BaLa2Se4 in I-42d, p-type conduction | HSE06+SOC | S (600 K, doping 1e+18 cm⁻³): 669 μV K⁻¹ | S (600 K, doping 1e+19 cm⁻³): 472 μV K⁻¹ | S (600 K, doping 1e+20 cm⁻³): 286 μV K⁻¹ | S (600 K, doping 1e+21 cm⁻³): 124 μV K⁻¹
AgPtIrO6 in P-31c, at 300 K | r2SCAN | frequency at 50% cumulative lattice thermal conductivity: 60 1/cm | frequency at 90% cumulative lattice thermal conductivity: 141 1/cm